First-principles data

PBE run on NbWTe4, nanosheet, at an in-plane biaxial strain of +3% finished: unit-cell parameter a = 3.713 Å, unit-cell parameter b = 6.434 Å, vertical height h between the lowest and highest atoms = 3.710 Å
PBEsol run on Ag, (001) surface, d_slab = 10.4 Å (remark: doubtful: it includes the strain energy of another functional's geometry) finished: γ_surf = 1.07 J/m2 [experimental value: Ag (Fm-3m): mean surface energy = 1.13 J/m² (solid-vapor interface)]
PBE run on Fe3Co2Pt (P4/mmm), (110) surface, d_slab = 3.9 Å finished: average nearest-neighbor distance = 2.420 Å, slab thickness between the outermost nuclei = 1.927 Å, shortest interatomic distance = 2.371 Å
PBEsol run on CdCrSe2 (R3m), (11-20) surface, d_slab = 4.2 Å finished: average nearest-neighbor distance = 2.482 Å, slab thickness between the outermost nuclei = 2.205 Å, shortest interatomic distance = 2.418 Å
PBE+D3 run on Zn2SeTe (R3m), (11-20) surface, d_slab = 8.3 Å finished: ionization potential (IP) = 5.35 eV
PBEsol run on NaC (Immm) finished: ε∞ (isotropic average) = 2.670, zero-frequency electronic refractive index (directional average) = 1.634
PBEsol run on H4MnO2Cl2 (C2/m), Br atom occupying a Cl lattice site (Br_Cl), on 1 of 8 sublattice sites (remark: not the ground state; doubtful: the cell isn't fully relaxed) finished: net spin magnetisation per cell = 20 Bohr magnetons, highest spin moment of any atom = 4.457 Bohr magnetons
PBEsol run on MoSe2, nanosheet finished: CBM depth below vacuum = 3.77 eV
PBE run on MgZnGeO4 (C2/m), N atom occupying an O lattice site (N_O) (site 1 of 3), 6.25% N doping finished: net spin magnetisation per cell = 0.999 Bohr magnetons, highest spin moment of any atom = 0.382 Bohr magnetons
PBEsol run on Ir4Mn3Al (Im-3m), Ge atom occupying a Mn lattice site (Ge_Mn), on 1 of 12 sublattice sites finished: ΔE_sub = -0.47 eV
PBE run on PbHfS3 (Pnma), (010) surface, d_slab = 5.7 Å finished: CBM depth below vacuum = 4.03 eV
PBE0@PBE run on HfOS (P213), (001) surface, 11.3 Å film finished: calculated minimum direct band gap = 4.029 eV
MACE-MPA-0 (machine-learned potential) run on Si3H, Al atom occupying a Si lattice site (Al_Si) (site 2 of 3) in a sheet, on 1 of 24 sublattice sites finished: ΔE_sub = 0.57 eV
PBE run on MnP-type CrP (Pnma), (100) surface, 5.3 Å film (remark: doubtful) finished: DOS near EF (about ±0.2 eV) = 1.107 states/eV per atom
PBE run on Hg3Zn3Se3TeS2 (P31m) finished: volumetric mass density = 6.384 g cm⁻³, average nearest-neighbor distance = 2.514 Å, unit-cell parameter a = 7.265 Å, unit-cell parameter c = 6.979 Å, mean bond length at the Te site for 4-fold coordination = 2.754 Å, mean bond length at the S site for 4-fold coordination = 2.467 Å
PET-MAD-S 1.6 (machine-learned potential) run on BaAl4 (I4/mmm), Zn substituting for Al (5-fold site), 1 in 20 finished: ΔE_sub = -0.10 eV